Computed values

r²SCAN+rVV10 run on a single Bi adatom on W(110) finished: d_TS(ad–W), shortest, lowest-barrier hop = 2.77 Å, transition-state height above the clean surface's topmost atom, for the lowest-barrier hop = 2.38 Å, Bader charge at the transition state for the most favourable hop = -0.12 e, unsigned Hirshfeld spin moment of the adatom in the transition state for the easiest hop = 0.00 Bohr magnetons
r²SCAN+rVV10 run on a single W adatom on bare WC(0001), ending in W finished: shortest interatomic distance to W at the equilibrium adsorption site (lowest in energy) = 2.52 Å, vertical adatom height in the most favourable adsorption site, referenced to the clean surface's outermost atom = 1.89 Å, Bader charge in the ground-state adsorption site = -0.18 e, abs(μ_spin) on the adatom (Hirshfeld, lowest site) = 0.00 Bohr magnetons